First-principles data

With PET-MAD-S 1.6+D3(BJ) (machine-learned potential), we obtain for kyanite (Al2SiO5) in P-1 a bulk elastic modulus of 184 GPa. In experiments on it, the bulk modulus is 193 GPa (kyanite, K' = 4).